Sn4Au2NiPd (No. 10), Ge dopant on a Sn site (6-fold site), sublattice concentration 1/16 by DFT (PBEsol) -> density of states N(E) averaged over approximately EF ± 0.4 eV 0.413 states/eV per atom
TiZr7N8 (No. 123), neutral N vacancy (site 4 of 4), 32 atoms/cell by DFT (PBEsol) -> density of states N(E) averaged over approximately EF ± 0.4 eV 0.371 states/eV per atom
Al7Cu3Ru4 (No. 123) by HSE12s -> density of states N(E) averaged over approximately EF ± 0.4 eV 0.224 states/eV per atom, GH 102.9 GPa, VRH-averaged elastic modulus E 257.3 GPa, elastic constant C11 310.6 GPa, elastic constant C12 121.1 GPa, elastic constant C13 109.7 GPa
MgScNi (P31m), Cu substituting for Ni (9-fold site), 1 in 9 by HSE12 -> density of states N(E) averaged over approximately EF ± 0.4 eV 0.568 states/eV per atom
Pu2BiSb (P4/mmm) by PBEsol+SOC -> density of states N(E) averaged over approximately EF ± 0.4 eV 2.743 states/eV per atom, maximum spin magnetic moment on a single atom 4.675 Bohr magnetons, max. abs. orbital moment on a single atom 3.009 Bohr magnetons, alloy formation enthalpy from the Fm-3m parent compounds PuBi and PuSb 6.729 meV atom⁻¹
NiSb2 (Pa-3) by r2SCAN meta-GGA -> density of states N(E) averaged over approximately EF ± 0.4 eV 0.321 states/eV per atom
VF3 (Pm-3m), neutral H interstitial, 32-atom cell by DFT (PBEsol) -> density of states N(E) averaged over approximately EF ± 0.4 eV 0.571 states/eV per atom, spin polarization ratio near the Fermi energy 99.97 %, net magnetic moment of the simulation cell (spin only) 15 Bohr magnetons, maximum spin magnetic moment on a single atom 1.608 Bohr magnetons
ZrTi3V2Si6 (Pm), neutral Ti vacancy (next to 8 Si, 2 Ti and 2 V), 24-atom cell by DFT (PBEsol) -> density of states N(E) averaged over approximately EF ± 0.4 eV 0.677 states/eV per atom
Zr2O (No. 162), neutral O vacancy (site 1 of 2), 27 atoms/cell by DFT-LDA (remark: doubtful: the average over energy may be far from the value at the Fermi level itself, and can even change the other way) -> density of states N(E) averaged over approximately EF ± 0.4 eV 0.580 states/eV per atom
MoTa3Si2C6 (No. 156), B dopant on a C site (site 5 of 6), sublattice concentration 1/24 by TASK -> density of states N(E) averaged over approximately EF ± 0.4 eV 0.333 states/eV per atom
Hf3Ta4C7 (P-1), W substituting for Hf (site 2 of 2), 1 in 6 by OFR2 -> density of states N(E) averaged over approximately EF ± 0.4 eV 0.291 states/eV per atom
Sc3Si5 (No. 1), neutral Si vacancy (8-fold site), 32 atoms/cell by r2SCAN meta-GGA -> density of states N(E) averaged over approximately EF ± 0.4 eV 0.352 states/eV per atom
FeAl5 (I4/mcm), neutral Al-on-Fe antisite, 24-atom cell by r2SCAN+rVV10 -> density of states N(E) averaged over approximately EF ± 0.4 eV 0.371 states/eV per atom
Nb2Zr3Ge3 (No. 193) by HSE06 hybrid DFT -> density of states N(E) averaged over approximately EF ± 0.4 eV 0.449 states/eV per atom
In3Pd12Co (No. 123), neutral In vacancy (site 1 of 2), 32 atoms/cell by r2SCAN meta-GGA -> density of states N(E) averaged over approximately EF ± 0.4 eV 0.906 states/eV per atom, spin polarization ratio near the Fermi energy -19.84 %, net magnetic moment of the simulation cell (spin only) 6.782 Bohr magnetons, maximum spin magnetic moment on a single atom 2.328 Bohr magnetons
PtAg3 (Pm-3m), Zn substituting for Pt, 1 in 8 by r2SCAN meta-GGA -> density of states N(E) averaged over approximately EF ± 0.4 eV 0.248 states/eV per atom
Nb10Si6C (P-31m), neutral Si-on-Nb antisite (site 1 of 3), 34-atom cell by DFT-LDA -> density of states N(E) averaged over approximately EF ± 0.4 eV 0.472 states/eV per atom
Sn3Si5 (P3m1) by r2SCAN meta-GGA -> density of states N(E) averaged over approximately EF ± 0.4 eV 0.177 states/eV per atom
VMoNb2S8 (No. 25), neutral S vacancy (next to 2 Mo and 1 Nb), 24 atoms/cell by r2SCAN+D3(BJ) -> density of states N(E) averaged over approximately EF ± 0.4 eV 0.343 states/eV per atom, spin polarization ratio near the Fermi energy -25.99 %, net magnetic moment of the simulation cell (spin only) 4.699 Bohr magnetons, maximum spin magnetic moment on a single atom 1.234 Bohr magnetons
In3RhCa2 (No. 194), neutral In self-interstitial, 36 atoms/cell by DFT-LDA -> density of states N(E) averaged over approximately EF ± 0.4 eV 0.456 states/eV per atom
Ti3Zr2Si4 (No. 14), Ge dopant on a Si site (next to 1 Si, 5 Ti and 3 Zr), sublattice concentration 1/16 by r2SCAN+SOC -> density of states N(E) averaged over approximately EF ± 0.4 eV 0.584 states/eV per atom
Zr6C5O (No. 12) by DFT (PBEsol) -> density of states N(E) averaged over approximately EF ± 0.4 eV 0.231 states/eV per atom
Al2Ru3Nb (No. 123), neutral Nb vacancy, 24 atoms/cell by DFT (PBEsol) (remark: doubtful) -> density of states N(E) averaged over approximately EF ± 0.4 eV 0.735 states/eV per atom
Sn4CuRu (No. 69), Cd dopant on a Sn site, sublattice concentration 1/16 by r2SCAN meta-GGA -> density of states N(E) averaged over approximately EF ± 0.4 eV 0.397 states/eV per atom
HfZr2MoC4 (R3m) by HSE06 hybrid DFT -> density of states N(E) averaged over approximately EF ± 0.4 eV 0.173 states/eV per atom
Sc3Pt2Au (P4/mmm) by DFT (PBEsol) -> density of states N(E) averaged over approximately EF ± 0.4 eV 0.664 states/eV per atom
W4NbZr (No. 216), Sc dopant on a Zr site, sublattice concentration 1/4 by SCAN -> density of states N(E) averaged over approximately EF ± 0.4 eV 0.482 states/eV per atom
ZnPdTi2 (No. 139) by SOGGA -> density of states N(E) averaged over approximately EF ± 0.4 eV 1.088 states/eV per atom
AgPdY2 (No. 123), neutral C in an interstitial position, 32 atoms/cell by r2SCAN+SOC -> density of states N(E) averaged over approximately EF ± 0.4 eV 0.631 states/eV per atom
Mg3Y2Cu (R-3m) by HSE06 hybrid DFT -> density of states N(E) averaged over approximately EF ± 0.4 eV 0.664 states/eV per atom
AgZr2S4 (No. 227) by r2SCAN meta-GGA -> density of states N(E) averaged over approximately EF ± 0.4 eV 0.400 states/eV per atom
ZnCuRhHf (No. 216) by DFT (PBEsol) -> density of states N(E) averaged over approximately EF ± 0.4 eV 0.619 states/eV per atom